| Formula | System | Functional | Remark | Distance from Hf to its nearest bonded Cl neighbour [angstrom] | Longest Hf–Cl bond [angstrom] | Hf–Si(surf) bond length [angstrom] | Vertical distance above the highest heavy atom of the adsorbate-free surface [angstrom] |
|---|---|---|---|---|---|---|---|
| Si(111)-2×2 with adatoms plus rest atoms, clean | Hf atom (bonded to 4 Cl, and to Si of the surface) of intact adsorbed HfCl4, coverage 0.65 per nm² | r²SCAN+rVV10 | the real surface's full reconstruction is left out; partly dissociated, with a bond stretched by over 18%; at best metastable, as a reacted form is lower | 2.30 | 2.72 | 2.73 | 1.6 |